DFT results

- Cu2Al2Se3S (C2), (20-1) surface, ending in Cu over S, from the bulk band edges: hybrid DFT (HSE06) electron affinity 3.45 eV
- BaTa₂O₆ (Pmma), (100)-oriented surface, outermost layer a half-occupied layer of BaO, subsurface O, from the bulk band edges: DFT (r2SCAN) electron affinity 2.61 eV